First-principles data

Within HSE, Se on O's site in monoclinic ZrO2 (P21/c) (on the O site with 4 Zr neighbours at a mean 2.21 Å, net spin 0 μB at charge +6 and 1 μB at charge +5, in a metastable form at charge +6) (remark: it has rearranged away from the named sites; one charge is never the lowest (negative U); an unsure charge correction; the host also self-traps holes; such energies were too low in their lab check) is found to have a vertical valence-band-to-defect transition energy, initial charge +6 of 4.00 eV.
Within r²SCAN, interstitial arsenic diffusion in cubic BN (path: the lowest for long-range travel, charge -1) (remark: a rival form or path lies close; not checked against measurements) is found to have a minimum eigenvalue of ΔPij = Pij(saddle) − ⟨Pij(ground state)⟩, averaged over orientations, P being the elastic dipole tensor (positive for expansion) of -17.3 eV, a middle eigenvalue of ΔP = P_saddle − ⟨P_ground state⟩, with ⟨ ⟩ the average over orientations (positive for lattice expansion) of -2.7 eV and a largest eigenvalue of ΔPij = Pij(saddle) − ⟨Pij(ground state)⟩ averaged over orientations (positive for lattice expansion) of 21.1 eV.
Within HISS, near-interface Ga vacancy in a pseudomorphic Al0.5Ga0.5N/GaN(0001) heterostructure (1.0 Å inside GaN from its Ga-polar (0001) interface with Al0.5Ga0.5N (interface 1), bonded to 4 N) (remark: one site in one model; a metastable level in HSE06; a broken-symmetry spin state; the same calculation in HSE06 missed its lab check) is found to have an E(+1/0) − EV, with EV of GaN of 1.25 eV.
A pair made of gallium-site lithium and nitrogen-site sulfur in gallium nitride (GaN) (charge 0, spin 1/2, about Cs symmetry, nucleus: Ga with 4 N at 1.92 to 1.97 Å, 1.97 Å from the atom with the most spin) was studied in DD-PBE0 on HSE06 geometries (remark: the isotropic part lacks core polarization), where its ⁶⁹Ga isotropic hyperfine coupling equals -92.0 MHz and its ⁶⁹Ga anisotropic hyperfine parameter b (A∥ = a + 2b) equals 3.22 MHz.
Within HSE, Cl at an interstitial site in low-density amorphous InGaZnO4, ρ = 4.75 g cm⁻³ (electron chemical potential at the CBM, ½Cl2 as the reservoir) (remark: a learned potential made the glass; not checked against measurements) is found to have a standard deviation of the formation energy over sites, charge state -1 of 0.28 eV.
gaseous CoCp(PMe3)⁺ (quartet, cation of: (cyclopentadienyl)(trimethylphosphine)cobalt) was studied in ωB97X-D3(BJ), where its min. Co-C distance (centre to ligand) equals 2.136 Å, its longest center-to-ligand Co–C distance equals 2.256 Å, its internuclear separation R(Co–P) equals 2.318 Å and its angle at Co between the Cp ring center and P equals 143 deg.
Within HSE, a pair made of magnesium-site lithium and magnesium-site sodium in magnesium oxide (MgO) (charge 0, spin 1, about C2v symmetry, nucleus: Li with 4 O at 1.96 to 2.11 Å, part of the defect, 2.4 Å from the atom with the most spin) (remark: HSE06, which gave the structure, may spread the hole too far) is found to have a ⁷Li A-tensor eigenvalue with the smallest absolute value of -2.90 MHz, an A(⁷Li) principal value (middle in magnitude) of -3.81 MHz and a ⁷Li A-tensor eigenvalue with the largest absolute value of -5.50 MHz.
Within r²SCAN, interstitial H near the interface of SiO2 on relaxed Si0.5Ge0.5(001) (d = 0.3 Å from interface 1 into Si0.5Ge0.5, q = +1: 2 Si neighbours, q = -1: 1 Si neighbours) (remark: one site in one model; a metastable level in HSE06; the same calculation in HSE06 missed its lab check) is found to have an E(+1/0) − EV, with EV of Si0.5Ge0.5 of 0.53 eV and an E(0/-1) − EV, with EV of Si0.5Ge0.5 of 0.14 eV.
An In atom (bonded to 6 O at 2.09 to 2.38 Å) (the higher in coupling of 2 such) in non-crystalline In-Ga oxide of metal composition In:Ga = 3:1 (melt-quench model no. 8, without defects) was studied in HSE06 on r²SCAN geometries (remark: such values missed their lab check, which had only other elements; a learned potential made the glass), where its ¹¹⁵In nuclear quadrupole coupling constant (C_Q) equals -163 MHz.
Within DLPNO-CCSD(T)/CBS//B3LYP-D4 plus ωB97M-V/SMD solvation, the aqueous cleavage of the Si-H bond of Si(SiH3)3-H (a cluster model of silicon) by HF2⁻ (1 further explicit water, etchant at 1 mol/L, associative path) (remark: this method missed its lab check; rough, as its top isn't a saddle; with so few waters the barrier may be far off) is found to have a Gibbs free energy barrier at 25 °C (largest rise from the reactants or any preceding minimum) of 102.3 kJ/mol and a log₁₀(k_TST/s⁻¹) per bond (25 °C, [etchant] = 1 M) of -5.1.
Mg-substituted AlSb (F-43m, 1.56% Mg occupancy on the Al site, 2.7×10²⁰ cm⁻³) (ordered neutral dopants, lattice constants fixed at pristine r2SCAN+rVV10 values) was studied in r²SCAN (remark: not checked against measurements), where its average linear lattice expansion if the cell were free to relax equals 0.063 %, its relative change in lattice parameter per unit dopant concentration equals 2.35 Å³ and its theoretical band gap change due to dopant-induced lattice strain alone equals 0.003 eV.
Within ωB97X-D3(BJ), the gas-phase abstraction Cu(P(CH3)3)Cp + NH2 → Cu(P(CH2)(CH3)2)Cp + NH3 is found to have a ΔS of reaction at 1 bar and 298 K of 13.0 J/(mol K) and a ZPE contribution to the enthalpy of reaction of 3.0 kJ/mol.
Interstitial sulfur diffusion in zirconium silicide (ZrSi2) (Cmcm) (S sits on an Si site and kicks that Si out at equilibrium, highest saddle for migration in the (010) plane, coordination 4 Si, 3 Zr, off-site Si host atoms) was studied in r²SCAN (remark: rough, from a coarse k-mesh), where its V_rel equals 21.2 Å³.
the dissociation of adsorbed Al(CH3)2Cl into adsorbed Al(CH3)2 and Cl on the Ta-covered, Al-terminated Al3Ta(110) surface (17.9 Ta nm⁻²) (1.4 nm² surface supercell) was studied in harmonic transition-state theory on optB88-vdW//rev-vdW-DF2 (remark: the same calculation in rev-vdW-DF2 missed its lab check on clean surfaces' barriers; a bond is so stretched that an adsorbate may be little more than its pieces; an adsorbed state may be short-lived; it may split as it lands; no saddle was found on the path; may be too fast, as any rise to the separated fragments isn't counted), where its log10 kf(200 °C) in s⁻¹ equals 10.6, its log10 kf(300 °C) in s⁻¹ equals 11.2 and its log10 kf(400 °C) in s⁻¹ equals 11.6.
gaseous Fe(CO)4(N2) (name: tetracarbonyl(dinitrogen)iron) was studied in ωB97M-V without VV10//ωB97X-D3(BJ) (remark: not checked against measurements), where its rotationally averaged electronic polarisability in the static limit equals 15.5 Å³.
The reaction Ti-O + NH3 → Ti-NH2 + H-O of one molecule with one Ti-O bond in amorphous TiSi2O6 network (r(Ti–O) = 1.82 Å, θ(Ti–O–Si) = 140°, one bond selected for low ETS, attacked Ti CN = 6 (O), leaving O CN = 1 (Si) + 1 (Ti)) was studied in r²SCAN+rVV10 (remark: not checked against measurements; a learned potential made the glass; other bonds change too; the search is unsure in glasses with a metal), where its pre-reactive complex energy relative to the separated reactants (free molecule and empty glass) equals -1.02 eV.
Within HSE, silicon-site strontium in sinoite (Si2ON2) (remark: the host's gap may be too narrow) is found to have a (2+/0) transition level above the valence band of 1.11 eV, a (2+/0) transition level below the conduction band of 5.49 eV, a (0/-) acceptor level above the valence band of 1.74 eV and a (0/-) acceptor level below the conduction band of 4.86 eV.
A C atom (bonded to N and 2 C, and to Ir of the surface; one of 2 alike) of intact adsorbed benzotriazole on pristine Ir(111) (surface concentration Γ = 0.98 nm⁻²) was studied in PBEsol ΔSCF on r²SCAN+rVV10 geometries (remark: not checked against measurements), where its core-level C 1s binding-energy shift (relative to C bonded to N and 2 C in gaseous benzotriazole, a mean over 2 such atoms, after adding the adsorbate-free surface's work function) equals -0.50 eV.
An ordered monolayer of the thiol C12H23F3S (R-SH → RS* + ½ H2, R = 12,12,12-trifluorododecyl) on pristine Ag(111) (surface density 4.63 molecules per nm², 1 in each cell) was studied in BEEF-vdW on rev-vdW-DF2 geometries (remark: not checked against measurements), where its bare-substrate work function equals 4.65 eV.
Within HSE, a pair made of silicon-site arsenic and silicon-site hafnium in α-quartz SiO2 (P3221) (charge 0, spin 1/2, about C1 symmetry, nucleus: O with 1 As at 1.72 Å and 1 Hf at 1.97 Å, 1.72 Å from the atom with the most spin) (remark: this charge is never the stable one) is found to have an isotropic hyperfine parameter a for ¹⁷O of -6.29 MHz, a ¹⁷O anisotropic hfi parameter (A∥ − a)/2 of -5.37 MHz, a ¹⁷O nuclear quadrupole coupling e²Qq/h of -6.48 MHz, a quadrupole asymmetry parameter of 0.14, a Voronoi spin population of the atom of 0.026 electrons and a Ns↑ − Ns↓ in the atom's PAW sphere of 0.001 electrons.
Within PBEsol on HSE06 geometries, a pair made of yttrium-site aluminum and yttrium-site calcium in cubic Y2O3 (charge 0, spin 1/2, on the Y site with 6 O at a mean 2.28 Å and the Y site with 6 O at a mean 2.28 Å, about C1 symmetry, nucleus: Y with 6 O at 2.22 to 2.40 Å, 2.22 Å from the atom with the most spin) (remark: a lower, rearranged state exists) is found to have a Voronoi spin population of the atom of -0.012 electrons.
Cleavage along a (10-10) plane doped with O at N sites in tantalum nitride (TaN) (P-6m2) (WC structure type, 2.95 O/nm² = 1 per 4 primitive 2D cells, no net cell charge, interplanar spacing at the cut 1.70 Å, terminations N and Ta on the two faces) was studied in r²SCAN+rVV10 on r²SCAN geometries (remark: not checked against measurements; r2SCAN probably overstates the clean faces' magnetism; the clean faces are a reconstruction, which may need heat to form), where its relaxed ΔW_sep per O atom (bulk-to-surface E_seg, negative if embrittling) equals -2.55 eV, its relative shift of the relaxed separation work from the pure-crystal value equals -24.5 % and its Griffith work of fracture after relaxation (both fracture surfaces together) equals 3.73 J/m².
the aqueous-phase oxidation of the silicon–germanium bond in SiH(GeH3)2-GeH3 (a model cluster for SiGe) using H2O2 as the oxidant along with NH3 (stepwise oxidation mechanism, with 3 additional explicit waters, etchant as a preformed complex at 1 M) was studied in r²SCAN-D4/SMD//B3LYP-D4 (remark: this method missed its lab check; the change with temperature is unreliable; ωB97M-V's barriers for Ge and SiGe are far above those from measured etch rates), where its decadic logarithm of the Eyring–Polanyi rate per bond in s⁻¹ at 80 °C with the pre-formed etchant complex at 1 mol dm⁻³ equals 2.5.
The reaction SiH3(NiPr2) → SiH3* + NiPr2* (dissociative adsorption) on Co(0001) clean surface (surface cell area 0.84 nm²) was studied in r²SCAN+rVV10 (remark: not checked against measurements; crowded by its periodic images), where its ΔE_rxn from the separated reactants to the product equals -2.21 eV.